compound; symmetry; case; theory; remark; net spin moment [μB/atom]
Fe-Pt-Ni-Pd compound FePt₄Ni₂Pd; Pm, No. 6; -; MGGAC; -; 0.86
Mn-Fe-Al compound MnFe₄Al₃; P4/mmm, No. 123; -2% uniaxial strain along [001]; HISS; doubtful: it relaxed to a cell whose proportions differ from the given one's by over 8%; 1.91
Ta-Fe-Cu compound Ta₅Fe₄Cu; P4/mmm, No. 123; on the lattice of Hf5Fe4Cu; r2SCAN; -; 0.43
OsF2I2; Cmmm; -; PBE0; -; 0.00
rubidium magnesium manganese fluoride (Rb₂MgMnF₆); P4/mmm, No. 123; +1% biaxial strain in the (001) plane; LDA+U; not the ground state; 0.50
NiOBr; Pmmn, No. 59; on the lattice of TiOBr; r2SCAN+rVV10; -; 0.33
C₁₄H₂₄CoN₂O₁₅As₄; C2/c, No. 15; -; optB88-vdW+U; -; 0.05
manganese palladium phosphide (MnPdP); Pmmn, No. 59; spins up-down-up-down; LDA+SOC; -; 0.00
Ba2FeF6; I4/mmm; -; mBEEF; -; 0.44
trimanganese silicide; Pm3̄n, No. 223; -; PBEsol; -; 0.40
MoGa₂SbO₈; Cmmm, No. 65; -; WC; not the ground state; 0.08
barium neodymium ruthenium oxide (Ba₂NdRuO₆); Fm3̄m, No. 225; -; r2SCAN; doubtful: the cell isn't fully relaxed; 0.57
Mn-Co-Al compound Mn₄CoAl₅; P4/mmm, No. 123; -; SOGGA11; -; 0.90
manganese iron arsenide (Mn₂FeAs); F4̄3m, No. 216; +3% biaxial strain in the (110) plane; BEEF-vdW; doubtful; 0.75
Co-Ti-Mn-Ga compound Co₈TiMn₃Ga₄; Pm3̄m, No. 221; -; r2SCAN; -; 0.88
MoCoPt6; P4/mmm; -; PBEsol; not the ground state; 0.00